DFT results

1. InGaBi$_{2}$ (001) surface (space group P4$_{2}$/nmc, No. 137), 14.8 Å film: PBE mean distance to the nearest neighbour 3.035 Å, distance between the film's outermost nuclei 13.46 Å, shortest distance between two atoms 2.995 Å